Simulation summary

Zn2SeS (P4/mmm), 1 + 1 superlattice
functional: DFT (r2SCAN)
density: 5.728 g/cm³
mean distance to the nearest neighbour: 2.596 Å
lattice constant a: 3.675 Å
lattice constant c: 5.191 Å
mean distance from Se to its 6 nearest neighbours: 2.597 Å
mean distance from S to its 6 nearest neighbours: 2.597 Å

Tl2Ag2SeS (P21/m), 2 + 2 superlattice
functional: DFT (r2SCAN)
formation energy: -0.30 eV/atom